Relaxed structures from a DFT study of N on C's site at the C core of the basal 90° Shockley partial in SiC (P63mc)

They can include metastable forms and reference structures, such as a clean host or a free molecule. Learned potentials proposed many of the starting structures, and made any amorphous part.

The defect in the dipole's cell (C447NSi448, charge +1, net moment 2 μB), relaxed in r2SCAN:
896
Lattice="19.5304 -20.1947 -1.4829 17.7455 20.1947 1.5496 0 0 12.3107" pbc="T T T"
C 6.987 -2.993 -0.055
Si 5.305 -2.257 -0.071
C 19.095 -17.97 -0.026
Si 20.895 -17.346 -0.023
C 20.98 -15.452 -0.003
C 15.687 -15.422 -0.011
Si 17.463 -14.799 -0.004
Si 22.774 -14.828 0.004
C 17.498 -12.907 0.015
C 22.813 -12.923 0.026
Si 15.737 -12.272 0.015
Si 21.041 -12.287 0.024
Si 26.389 -12.321 0.047
C 10.429 -10.408 0.022
C 15.736 -10.394 0.032
C 21.052 -10.392 0.04
Si 13.964 -9.773 0.031
Si 19.273 -9.76 0.04
Si 24.62 -9.753 0.049
C 8.649 -7.941 0.006
C 13.943 -7.896 0.047
Si 10.417 -7.336 0.029
C 10.406 -5.48 0.046
C 31.809 -5.32 0.028
Si 6.926 -4.853 -0.019
Si 28.179 -4.589 0.035
C 33.727 -2.812 -0.003
C 28.169 -2.61 0
Si 31.96 -2.156 -0.019
C 26.399 -10.402 0.052
C 19.253 -7.864 0.057
C 24.617 -7.835 0.063
C 29.972 -7.831 0.051
Si 15.699 -7.257 0.056
Si 21.024 -7.233 0.063
Si 26.399 -7.186 0.065
C 15.649 -5.374 0.078
C 20.973 -5.34 0.083
C 26.384 -5.262 0.078
Si 12.139 -4.809 0.074
Si 17.396 -4.727 0.084
Si 22.741 -4.697 0.091
C 12.078 -2.926 0.114
C 17.284 -2.835 0.105
C 22.629 -2.801 0.12
Si 10.311 -2.389 0.139
Si 15.487 -2.219 0.112
Si 20.8 -2.189 0.112
Si 26.234 -2.088 0.129
C 15.259 -0.334 0.135
C 20.591 -0.304 0.131
Si 18.779 0.323 0.119
Si 13.421 0.272 0.174
Si 24.052 0.376 0.187
C 25.862 -0.223 0.298
C 9.859 -0.562 0.377
C 8.266 -0.554 1.131
C 29.598 -0.198 1.304
C 2.882 -0.319 1.447
Si 4.691 0.298 1.423
Si 31.407 0.394 1.432
Si 18.241 -17.331 1.514
C 23.651 -15.469 1.543
C 18.325 -15.441 1.532
Si 14.834 -14.771 1.531
Si 20.109 -14.811 1.539
Si 7.767 -7.345 1.542
C 7.779 -5.492 1.528
C 4.417 -2.881 1.472
C 30.992 -2.761 1.532
Si 7.876 -2.388 1.455
Si 2.694 -2.215 1.47
Si 34.661 -2.188 1.531
Si 29.202 -2.065 1.501
C 34.863 -0.293 1.497
Si 36.671 0.333 1.512
C 4.915 2.188 1.456
C 31.582 2.278 1.502
Si 6.758 2.778 1.463
Si 33.36 2.887 1.516
Si 28.169 3.028 1.526
C 6.812 4.68 1.504
C 28.18 4.872 1.542
Si 29.95 5.458 1.54
C 12.206 9.772 1.548
Si 10.429 10.43 1.542
Si 15.776 10.404 1.55
C 15.798 12.308 1.531
C 21.098 12.284 1.537
Si 17.583 12.93 1.53
Si 22.869 12.89 1.539
Si 12.241 12.968 1.528
C 17.639 14.824 1.51
C 22.901 14.762 1.52
Si 14.096 15.481 1.506
Si 19.43 15.451 1.508
C 19.544 17.349 1.481
Si 17.801 17.994 1.479
C 14.856 -12.891 1.551
C 20.15 -12.913 1.559
C 25.487 -12.946 1.581
Si 13.092 -12.264 1.551
Si 18.383 -12.281 1.558
Si 23.711 -12.297 1.571
C 13.087 -10.4 1.566
C 18.389 -10.393 1.575
C 23.725 -10.392 1.584
Si 11.313 -9.795 1.562
Si 16.615 -9.763 1.574
Si 21.943 -9.757 1.583
Si 27.291 -9.755 1.594
C 11.3 -7.932 1.569
C 16.59 -7.874 1.592
C 21.93 -7.852 1.599
C 27.296 -7.825 1.6
Si 13.055 -7.291 1.586
Si 18.354 -7.243 1.598
Si 23.708 -7.215 1.605
Si 29.079 -7.181 1.588
C 13.02 -5.419 1.609
C 18.3 -5.355 1.618
C 23.669 -5.313 1.624
C 29.091 -5.242 1.576
Si 9.54 -4.906 1.596
Si 14.754 -4.75 1.619
Si 20.058 -4.716 1.625
Si 25.447 -4.654 1.628
Si 30.921 -4.667 1.564
C 14.653 -2.858 1.647
C 19.942 -2.821 1.648
Si 18.132 -2.202 1.645
C 10.502 2.081 1.63
C 15.943 2.201 1.635
C 21.257 2.23 1.639
C 26.436 2.39 1.636
Si 12.301 2.763 1.63
Si 17.705 2.837 1.63
Si 22.99 2.882 1.64
C 12.236 4.666 1.595
C 17.619 4.725 1.605
C 22.926 4.763 1.608
Si 8.625 5.276 1.556
Si 14.021 5.326 1.595
Si 19.382 5.366 1.603
Si 24.666 5.437 1.594
C 8.636 7.21 1.551
C 13.993 7.235 1.574
C 19.342 7.258 1.581
C 24.646 7.305 1.577
C 29.954 7.325 1.559
Si 12.204 7.856 1.565
Si 17.56 7.879 1.576
Si 22.871 7.9 1.578
Si 28.181 7.93 1.562
C 17.551 9.77 1.556
C 22.859 9.771 1.562
Si 21.089 10.399 1.557
Si 26.398 10.391 1.565
C 9.552 -3.075 1.652
C 25.359 -2.749 1.664
Si 12.865 -2.259 1.663
Si 23.494 -2.163 1.663
C 12.565 -0.38 1.736
C 17.931 -0.316 1.657
C 23.237 -0.281 1.713
Si 16.112 0.308 1.664
Si 21.428 0.341 1.673
Si 10.683 0.185 1.838
Si 26.615 0.549 1.871
Si 7.479 0.21 2.776
Si 28.841 0.557 2.813
C 5.601 -0.358 2.905
C 7.005 -2.976 3.008
Si 5.323 -2.253 2.993
C 32.218 -0.265 2.984
Si 2.046 0.323 2.987
Si 34.027 0.352 3.03
C 7.677 2.106 2.982
C 2.227 2.214 2.999
C 29.008 2.396 3.044
Si 4.043 2.831 2.998
Si 30.769 2.952 3.048
Si 5.926 5.334 3.044
C 14.971 14.839 3.048
Si 16.774 15.463 3.046
C 16.885 17.362 3.023
C 19.093 -17.969 3.053
Si 20.894 -17.343 3.057
C 15.686 -15.422 3.066
C 20.979 -15.45 3.076
Si 17.462 -14.798 3.074
Si 22.773 -14.826 3.084
C 17.498 -12.906 3.093
C 22.813 -12.921 3.105
Si 15.737 -12.272 3.093
Si 21.041 -12.287 3.102
Si 26.389 -12.32 3.125
C 10.43 -10.408 3.099
C 15.736 -10.394 3.109
C 21.052 -10.391 3.118
C 26.4 -10.401 3.13
Si 13.964 -9.774 3.108
Si 19.273 -9.76 3.117
Si 24.62 -9.753 3.127
C 8.649 -7.947 3.085
C 13.942 -7.897 3.123
C 19.253 -7.864 3.134
C 24.616 -7.835 3.141
C 29.972 -7.831 3.128
Si 10.42 -7.349 3.111
Si 15.698 -7.257 3.132
Si 21.024 -7.233 3.141
Si 26.399 -7.186 3.143
C 10.412 -5.501 3.132
C 31.809 -5.32 3.106
Si 6.932 -4.849 3.052
Si 28.179 -4.589 3.113
C 33.726 -2.812 3.075
C 28.169 -2.61 3.078
Si 31.96 -2.156 3.059
C 34.198 2.24 3.054
Si 9.542 2.687 3.131
C 9.528 4.62 3.113
C 14.939 4.708 3.14
C 20.281 4.739 3.146
C 25.55 4.834 3.134
C 30.811 4.82 3.074
Si 11.321 5.291 3.125
Si 16.712 5.352 3.138
Si 22.033 5.386 3.142
Si 27.303 5.474 3.091
C 11.311 7.214 3.106
C 16.674 7.251 3.117
C 21.999 7.27 3.12
C 27.297 7.332 3.1
Si 9.531 7.857 3.091
Si 14.886 7.869 3.11
Si 20.221 7.885 3.117
Si 25.522 7.92 3.112
C 9.537 9.782 3.081
C 14.883 9.769 3.091
C 20.209 9.768 3.099
C 25.513 9.779 3.105
Si 13.105 10.411 3.085
Si 18.438 10.403 3.092
Si 23.739 10.391 3.1
C 13.125 12.325 3.069
C 18.456 12.298 3.072
C 23.74 12.263 3.083
Si 14.918 12.941 3.067
Si 20.232 12.918 3.072
C 20.282 14.806 3.053
Si 22.062 15.42 3.053
C 15.648 -5.374 3.153
C 20.973 -5.34 3.16
C 26.384 -5.262 3.156
Si 12.141 -4.815 3.153
Si 17.396 -4.728 3.16
Si 22.741 -4.697 3.168
C 12.085 -2.932 3.195
C 17.284 -2.835 3.181
C 22.63 -2.801 3.197
Si 10.32 -2.404 3.221
Si 15.487 -2.219 3.186
Si 20.801 -2.189 3.189
Si 26.234 -2.089 3.206
C 15.262 -0.334 3.208
C 20.593 -0.304 3.206
Si 13.427 0.276 3.246
Si 18.783 0.324 3.192
C 13.249 2.168 3.179
C 18.614 2.215 3.172
C 23.873 2.262 3.186
Si 15.023 2.816 3.169
Si 20.362 2.854 3.172
Si 25.572 2.977 3.172
Si 24.052 0.376 3.264
C 25.865 -0.222 3.376
C 9.898 -0.572 3.508
C 8.311 -0.556 4.196
C 29.595 -0.198 4.382
C 4.431 -2.874 4.543
Si 7.891 -2.387 4.527
Si 2.706 -2.214 4.543
C 2.92 -0.318 4.509
Si 4.754 0.293 4.471
Si 31.406 0.395 4.51
C 4.932 2.184 4.525
Si 6.776 2.765 4.531
C 17.982 19.891 4.539
Si 18.24 -17.33 4.592
C 23.654 -15.472 4.618
C 18.324 -15.44 4.61
Si 14.834 -14.771 4.609
Si 20.108 -14.81 4.617
C 14.856 -12.891 4.628
C 20.149 -12.912 4.637
Si 13.092 -12.265 4.629
Si 18.383 -12.281 4.636
Si 23.712 -12.298 4.649
C 13.088 -10.401 4.644
Si 11.314 -9.799 4.642
Si 7.767 -7.344 4.618
C 7.78 -5.489 4.603
Si 30.921 -4.667 4.642
C 30.991 -2.761 4.61
Si 34.66 -2.188 4.61
Si 29.201 -2.066 4.58
C 34.861 -0.292 4.576
Si 36.668 0.335 4.592
C 31.581 2.278 4.58
Si 33.359 2.887 4.594
Si 28.169 3.028 4.605
C 6.819 4.673 4.579
C 28.18 4.872 4.619
Si 8.628 5.279 4.637
Si 29.95 5.458 4.618
C 8.637 7.213 4.631
C 29.955 7.324 4.637
Si 12.205 7.859 4.643
Si 28.182 7.93 4.64
C 12.207 9.773 4.626
C 17.551 9.77 4.634
C 22.858 9.769 4.641
Si 10.43 10.43 4.62
Si 15.776 10.405 4.628
Si 21.089 10.399 4.635
Si 26.398 10.387 4.644
C 15.798 12.308 4.609
C 21.099 12.284 4.615
Si 17.583 12.93 4.608
Si 22.871 12.89 4.617
Si 12.241 12.968 4.606
C 17.639 14.823 4.589
C 22.906 14.765 4.597
Si 14.095 15.481 4.584
Si 19.429 15.451 4.587
C 19.541 17.347 4.564
Si 17.799 17.994 4.56
C 25.488 -12.949 4.657
C 18.389 -10.393 4.652
C 23.726 -10.392 4.662
Si 16.615 -9.763 4.652
Si 21.943 -9.757 4.661
Si 27.292 -9.754 4.672
C 11.303 -7.938 4.651
C 16.59 -7.874 4.668
C 21.93 -7.852 4.677
C 27.296 -7.824 4.678
Si 13.056 -7.294 4.664
Si 18.355 -7.243 4.675
Si 23.708 -7.215 4.683
Si 29.079 -7.18 4.666
C 13.024 -5.422 4.686
C 18.301 -5.356 4.695
C 23.669 -5.313 4.702
C 29.091 -5.242 4.654
Si 9.544 -4.913 4.674
Si 14.758 -4.752 4.696
Si 20.059 -4.716 4.702
Si 25.447 -4.654 4.706
C 9.56 -3.084 4.733
C 14.661 -2.86 4.723
C 19.945 -2.822 4.724
C 25.359 -2.749 4.742
Si 12.877 -2.26 4.739
Si 18.137 -2.203 4.719
Si 23.494 -2.163 4.741
C 17.94 -0.317 4.729
Si 16.128 0.309 4.733
C 10.517 2.083 4.712
C 15.949 2.202 4.71
C 21.257 2.23 4.717
C 26.436 2.39 4.714
Si 12.312 2.767 4.708
Si 17.709 2.839 4.706
Si 22.99 2.882 4.718
C 12.241 4.67 4.672
C 17.621 4.726 4.682
C 22.926 4.763 4.685
Si 14.024 5.329 4.673
Si 19.383 5.367 4.68
Si 24.666 5.437 4.672
C 13.994 7.237 4.652
C 19.343 7.259 4.659
C 24.646 7.305 4.655
Si 17.56 7.879 4.653
Si 22.871 7.899 4.656
C 12.594 -0.377 4.813
C 23.237 -0.281 4.791
Si 21.427 0.34 4.75
Si 10.719 0.186 4.943
Si 26.615 0.549 4.949
Si 7.505 0.207 5.86
Si 28.842 0.557 5.894
C 5.624 -0.359 5.98
C 19.095 -17.969 6.128
Si 20.897 -17.345 6.131
C 15.686 -15.422 6.145
Si 6.938 -4.843 6.129
C 7.017 -2.968 6.085
Si 5.334 -2.251 6.068
Si 31.959 -2.156 6.137
C 32.217 -0.265 6.062
Si 2.064 0.322 6.053
Si 34.026 0.352 6.108
C 7.69 2.103 6.058
C 2.234 2.213 6.072
C 34.197 2.24 6.132
C 29.008 2.397 6.123
Si 4.052 2.826 6.07
Si 30.769 2.952 6.126
Si 5.929 5.328 6.119
C 13.125 12.325 6.147
Si 14.918 12.941 6.145
Si 20.234 12.919 6.15
C 14.971 14.839 6.126
C 20.287 14.808 6.13
Si 22.068 15.424 6.128
Si 16.774 15.463 6.124
C 16.883 17.362 6.102
C 20.98 -15.451 6.152
Si 17.462 -14.798 6.152
Si 22.774 -14.829 6.159
C 17.498 -12.906 6.171
C 22.813 -12.923 6.182
Si 15.737 -12.272 6.171
Si 21.041 -12.287 6.179
Si 26.389 -12.321 6.202
C 10.43 -10.409 6.178
C 15.737 -10.394 6.187
C 21.052 -10.392 6.196
C 26.399 -10.402 6.207
Si 13.964 -9.775 6.186
Si 19.273 -9.76 6.195
Si 24.62 -9.753 6.205
C 8.65 -7.945 6.162
C 13.944 -7.898 6.201
C 19.252 -7.864 6.212
C 24.616 -7.835 6.219
C 29.972 -7.831 6.206
Si 10.422 -7.348 6.191
Si 15.7 -7.258 6.21
Si 21.024 -7.233 6.219
Si 26.399 -7.186 6.22
C 10.415 -5.499 6.213
C 15.652 -5.376 6.23
C 20.973 -5.34 6.238
C 26.384 -5.262 6.234
C 31.809 -5.32 6.184
Si 12.146 -4.817 6.229
Si 17.4 -4.729 6.237
Si 22.741 -4.697 6.246
Si 28.179 -4.589 6.191
C 33.725 -2.812 6.153
C 28.169 -2.61 6.156
Si 9.556 2.681 6.211
Si 15.032 2.82 6.245
C 9.533 4.617 6.193
C 14.943 4.71 6.217
C 20.281 4.738 6.224
C 25.55 4.835 6.212
C 30.811 4.82 6.152
Si 11.324 5.291 6.203
Si 16.715 5.354 6.216
Si 22.033 5.386 6.22
Si 27.303 5.474 6.169
C 11.312 7.215 6.184
C 16.675 7.252 6.195
C 21.999 7.27 6.199
C 27.297 7.332 6.177
Si 9.532 7.859 6.17
Si 14.887 7.87 6.188
Si 20.221 7.886 6.195
Si 25.522 7.919 6.19
C 9.537 9.783 6.159
C 14.883 9.77 6.17
C 20.209 9.769 6.177
C 25.513 9.778 6.184
Si 13.105 10.411 6.163
Si 18.439 10.404 6.17
Si 23.739 10.391 6.178
C 18.457 12.299 6.15
C 23.74 12.263 6.161
C 12.097 -2.935 6.269
C 17.293 -2.837 6.257
C 22.629 -2.801 6.275
Si 10.333 -2.405 6.292
Si 15.501 -2.22 6.26
Si 20.801 -2.19 6.267
Si 26.234 -2.089 6.284
C 15.297 -0.335 6.275
C 20.592 -0.305 6.285
Si 13.486 0.279 6.303
Si 18.781 0.323 6.271
Si 24.052 0.376 6.343
C 13.263 2.171 6.254
C 18.613 2.215 6.25
C 23.873 2.262 6.264
Si 20.362 2.853 6.25
Si 25.572 2.977 6.251
C 25.865 -0.222 6.454
C 9.931 -0.573 6.592
C 8.341 -0.547 7.297
C 29.597 -0.198 7.46
Si 4.758 0.293 7.542
C 4.432 -2.873 7.615
Si 7.901 -2.378 7.611
Si 2.708 -2.213 7.617
C 2.922 -0.318 7.582
Si 31.407 0.394 7.588
C 4.936 2.183 7.6
Si 6.781 2.76 7.607
C 19.546 17.349 7.636
Si 17.803 17.994 7.634
C 17.993 19.891 7.61
Si 18.242 -17.331 7.669
C 23.654 -15.474 7.694
C 18.325 -15.441 7.688
Si 14.834 -14.771 7.686
Si 20.109 -14.812 7.694
C 25.487 -12.95 7.734
C 14.856 -12.891 7.706
C 20.15 -12.913 7.714
Si 13.092 -12.265 7.707
Si 18.383 -12.281 7.713
Si 23.712 -12.299 7.725
C 13.088 -10.4 7.722
C 18.389 -10.394 7.73
C 23.726 -10.393 7.74
Si 11.314 -9.797 7.721
Si 16.615 -9.763 7.73
Si 21.943 -9.757 7.739
Si 27.292 -9.755 7.749
C 11.303 -7.936 7.731
C 16.591 -7.874 7.747
Si 7.77 -7.339 7.695
Si 13.058 -7.294 7.742
Si 29.079 -7.18 7.744
C 7.786 -5.483 7.68
C 29.091 -5.242 7.732
Si 30.921 -4.667 7.72
C 30.991 -2.761 7.688
Si 34.661 -2.188 7.686
Si 29.202 -2.065 7.658
C 34.864 -0.292 7.651
Si 36.673 0.334 7.664
C 31.581 2.278 7.658
Si 33.359 2.887 7.672
Si 28.168 3.028 7.683
C 6.821 4.67 7.655
C 12.245 4.669 7.749
C 28.18 4.872 7.697
Si 8.628 5.28 7.712
Si 29.95 5.458 7.696
C 8.637 7.213 7.707
C 13.995 7.237 7.73
C 19.343 7.258 7.737
C 24.646 7.305 7.733
C 29.955 7.324 7.715
Si 12.206 7.858 7.721
Si 17.56 7.879 7.732
Si 22.871 7.899 7.734
Si 28.182 7.93 7.718
C 12.207 9.773 7.704
C 17.552 9.77 7.712
C 22.859 9.77 7.719
Si 10.43 10.431 7.698
Si 15.777 10.405 7.706
Si 21.09 10.4 7.713
Si 26.399 10.388 7.722
C 15.799 12.308 7.687
C 21.101 12.286 7.693
Si 17.584 12.93 7.685
Si 22.873 12.893 7.694
Si 12.241 12.968 7.684
C 17.64 14.824 7.666
C 22.91 14.769 7.674
Si 14.095 15.481 7.661
Si 19.432 15.452 7.663
C 21.93 -7.853 7.755
C 27.296 -7.825 7.756
Si 18.355 -7.243 7.754
Si 23.708 -7.215 7.76
C 13.028 -5.424 7.763
C 18.301 -5.356 7.774
C 23.668 -5.313 7.779
Si 9.55 -4.901 7.754
Si 14.764 -4.755 7.773
Si 20.059 -4.716 7.781
Si 25.447 -4.654 7.783
C 9.573 -3.066 7.812
C 14.678 -2.864 7.798
C 19.945 -2.822 7.803
C 25.358 -2.749 7.82
Si 12.903 -2.266 7.807
Si 18.136 -2.203 7.8
Si 23.494 -2.163 7.819
C 12.68 -0.379 7.845
C 17.938 -0.318 7.813
Si 16.124 0.307 7.818
Si 21.426 0.34 7.829
C 10.539 2.062 7.793
C 15.947 2.2 7.792
C 21.256 2.23 7.795
C 26.435 2.39 7.792
Si 12.324 2.769 7.785
Si 17.708 2.837 7.786
Si 22.99 2.882 7.796
C 17.62 4.726 7.761
C 22.926 4.763 7.763
Si 14.027 5.329 7.751
Si 19.383 5.367 7.759
Si 24.666 5.437 7.75
C 23.236 -0.281 7.869
Si 10.865 0.169 7.958
Si 26.616 0.549 8.029
Si 7.527 0.21 8.966
Si 28.841 0.557 8.971
Si 5.329 -2.249 9.143
C 5.606 -0.36 9.056
C 32.22 -0.265 9.139
Si 2.061 0.321 9.126
C 7.696 2.106 9.139
C 2.234 2.212 9.148
Si 4.052 2.823 9.145
C 19.096 -17.97 9.206
Si 20.897 -17.346 9.208
C 20.98 -15.452 9.229
C 15.687 -15.422 9.222
Si 17.463 -14.799 9.229
Si 22.775 -14.829 9.236
C 17.498 -12.907 9.248
Si 15.737 -12.272 9.248
C 8.65 -7.94 9.241
Si 6.936 -4.839 9.203
C 7.011 -2.969 9.156
C 33.727 -2.813 9.23
C 28.169 -2.61 9.234
Si 31.96 -2.156 9.214
Si 34.028 0.352 9.184
C 34.199 2.24 9.209
C 29.008 2.397 9.2
Si 30.769 2.952 9.204
C 30.811 4.82 9.23
Si 5.929 5.327 9.194
Si 27.303 5.474 9.247
Si 9.531 7.857 9.247
C 9.537 9.782 9.237
C 14.883 9.769 9.248
Si 13.105 10.411 9.241
Si 18.439 10.404 9.248
C 13.125 12.325 9.225
C 18.458 12.3 9.228
C 23.742 12.266 9.238
Si 14.919 12.941 9.222
Si 20.234 12.92 9.227
C 14.971 14.839 9.203
C 20.287 14.809 9.206
Si 22.069 15.426 9.204
Si 16.775 15.463 9.201
C 16.886 17.362 9.177
C 22.813 -12.924 9.259
Si 21.041 -12.288 9.257
Si 26.389 -12.322 9.279
C 10.43 -10.408 9.256
C 15.737 -10.394 9.265
C 21.052 -10.392 9.273
C 26.4 -10.402 9.285
Si 13.964 -9.774 9.264
Si 19.273 -9.76 9.273
Si 24.62 -9.754 9.282
C 13.943 -7.897 9.281
C 19.253 -7.864 9.29
C 24.616 -7.835 9.296
C 29.972 -7.831 9.284
Si 10.422 -7.341 9.27
Si 15.7 -7.258 9.289
Si 21.024 -7.233 9.296
Si 26.399 -7.186 9.298
C 10.418 -5.489 9.29
C 15.651 -5.375 9.311
C 20.973 -5.34 9.316
C 26.384 -5.262 9.312
C 31.809 -5.32 9.261
Si 12.151 -4.814 9.304
Si 17.399 -4.729 9.317
Si 22.741 -4.697 9.324
Si 28.179 -4.588 9.269
C 12.109 -2.939 9.338
C 17.29 -2.836 9.338
Si 10.368 -2.354 9.339
Si 15.495 -2.222 9.344
Si 20.8 -2.19 9.346
C 13.255 2.162 9.338
C 18.613 2.214 9.33
C 23.873 2.262 9.342
Si 9.552 2.682 9.273
Si 15.028 2.814 9.327
Si 20.362 2.853 9.329
Si 25.572 2.977 9.329
C 9.532 4.617 9.263
C 14.94 4.706 9.296
C 20.281 4.738 9.302
C 25.55 4.835 9.29
Si 11.322 5.288 9.279
Si 16.713 5.352 9.295
Si 22.033 5.386 9.298
C 11.312 7.213 9.261
C 16.673 7.25 9.273
C 21.999 7.27 9.277
C 27.297 7.332 9.255
Si 14.885 7.868 9.267
Si 20.221 7.886 9.273
Si 25.522 7.921 9.268
C 20.209 9.769 9.254
C 25.513 9.78 9.262
Si 23.74 10.393 9.255
C 22.629 -2.801 9.353
Si 26.233 -2.088 9.362
N 10.294 -0.582 9.436
C 15.279 -0.337 9.37
C 20.591 -0.305 9.364
Si 13.455 0.269 9.402
Si 18.78 0.323 9.352
Si 24.052 0.375 9.421
C 25.862 -0.223 9.532
C 29.6 -0.198 10.537
C 7.873 -0.548 10.569
Si 4.732 0.287 10.627
Si 18.242 -17.331 10.747
C 4.429 -2.873 10.696
Si 7.838 -2.378 10.715
Si 2.703 -2.214 10.695
Si 29.203 -2.065 10.735
C 2.906 -0.319 10.659
C 34.864 -0.292 10.728
Si 36.673 0.334 10.742
Si 31.408 0.394 10.665
C 4.929 2.178 10.678
C 31.582 2.278 10.735
Si 6.771 2.762 10.686
Si 33.36 2.887 10.749
C 6.817 4.671 10.731
C 17.64 14.824 10.743
Si 14.096 15.481 10.739
Si 19.432 15.452 10.74
C 19.546 17.349 10.712
Si 17.803 17.994 10.711
C 17.992 19.891 10.685
C 23.653 -15.473 10.772
C 18.325 -15.441 10.765
Si 14.834 -14.771 10.764
Si 20.109 -14.812 10.771
C 14.856 -12.891 10.784
C 20.15 -12.914 10.791
C 25.487 -12.949 10.811
Si 13.092 -12.265 10.784
Si 18.383 -12.282 10.791
Si 23.712 -12.298 10.803
C 13.088 -10.4 10.799
C 18.389 -10.394 10.808
C 23.725 -10.392 10.817
Si 11.314 -9.796 10.797
Si 16.615 -9.763 10.808
Si 21.943 -9.757 10.816
Si 27.292 -9.755 10.827
C 11.303 -7.934 10.807
C 16.591 -7.874 10.825
C 21.93 -7.853 10.833
C 27.296 -7.825 10.833
Si 7.772 -7.332 10.773
Si 13.057 -7.292 10.821
Si 18.355 -7.243 10.832
Si 23.708 -7.215 10.838
Si 29.079 -7.181 10.822
C 7.785 -5.47 10.759
C 13.023 -5.42 10.845
C 29.091 -5.242 10.809
Si 9.544 -4.867 10.815
Si 30.921 -4.667 10.797
C 30.992 -2.761 10.765
Si 34.662 -2.188 10.763
C 10.491 2.05 10.843
Si 28.168 3.028 10.76
C 12.233 4.657 10.827
C 17.619 4.725 10.838
C 22.926 4.763 10.841
C 28.18 4.872 10.775
Si 8.626 5.274 10.787
Si 14.02 5.322 10.829
Si 19.382 5.366 10.836
Si 24.666 5.437 10.828
Si 29.95 5.459 10.774
C 8.636 7.21 10.784
C 13.991 7.232 10.807
C 19.342 7.258 10.814
C 24.646 7.305 10.81
C 29.954 7.325 10.792
Si 12.204 7.856 10.799
Si 17.56 7.879 10.809
Si 22.871 7.9 10.812
Si 28.181 7.931 10.796
C 12.207 9.772 10.782
C 17.551 9.77 10.79
C 22.859 9.772 10.797
Si 10.43 10.43 10.775
Si 15.776 10.404 10.783
Si 21.09 10.401 10.79
Si 26.399 10.391 10.8
C 15.799 12.308 10.764
C 21.101 12.287 10.77
Si 17.583 12.93 10.763
Si 22.873 12.895 10.772
Si 12.241 12.968 10.761
C 22.909 14.771 10.751
C 18.3 -5.355 10.852
C 23.668 -5.313 10.857
Si 14.758 -4.751 10.853
Si 20.058 -4.716 10.859
Si 25.447 -4.654 10.861
C 9.558 -3.001 10.853
C 14.661 -2.86 10.881
C 19.943 -2.822 10.881
C 25.358 -2.749 10.898
Si 12.877 -2.262 10.895
Si 18.134 -2.203 10.88
Si 23.494 -2.163 10.897
C 17.934 -0.317 10.893
C 23.235 -0.281 10.947
Si 16.117 0.307 10.903
Si 21.426 0.34 10.907
C 15.945 2.199 10.871
C 21.257 2.23 10.873
C 26.435 2.39 10.869
Si 12.301 2.75 10.86
Si 17.706 2.837 10.864
Si 22.99 2.882 10.874
C 12.579 -0.384 10.97
Si 10.677 0.154 10.986
Si 26.617 0.549 11.106
Si 28.84 0.556 12.046
Si 7.309 0.229 12.111
C 5.498 -0.358 12.194
C 32.22 -0.265 12.217
Si 2.054 0.32 12.209
C 7.643 2.109 12.234
C 2.231 2.211 12.227
Si 4.048 2.824 12.226
Si 34.028 0.352 12.262
C 34.199 2.24 12.287
C 29.009 2.396 12.278
Si 30.769 2.952 12.281
C 9.523 4.604 12.341
C 30.811 4.82 12.307
Si 5.927 5.329 12.272
Si 27.303 5.474 12.324
C 11.309 7.209 12.338
C 27.297 7.332 12.333
Si 9.53 7.856 12.324
Si 14.885 7.868 12.344
Si 20.221 7.886 12.35
Si 25.522 7.921 12.345
C 9.537 9.781 12.314
C 14.882 9.768 12.324
C 20.209 9.769 12.331
C 25.513 9.78 12.339
Si 13.105 10.41 12.318
Si 18.438 10.403 12.325
Si 23.741 10.395 12.333
C 13.125 12.325 12.302
C 18.457 12.299 12.305
C 23.744 12.269 12.316
Si 14.918 12.941 12.3
Si 20.233 12.92 12.305
C 14.971 14.839 12.281
C 20.286 14.809 12.284
Si 22.067 15.425 12.283
Si 16.775 15.463 12.278
C 16.886 17.362 12.254
C 13.243 2.164 12.414
C 18.613 2.215 12.407
C 23.873 2.262 12.419
Si 9.525 2.66 12.358
Si 15.02 2.813 12.403
Si 20.362 2.853 12.406
Si 25.572 2.977 12.405
C 14.937 4.705 12.374
C 20.281 4.738 12.38
C 25.55 4.835 12.368
Si 11.316 5.282 12.357
Si 16.711 5.351 12.372
Si 22.033 5.386 12.375
C 16.673 7.249 12.35
C 21.999 7.27 12.354
C 17.988 19.89 13.765
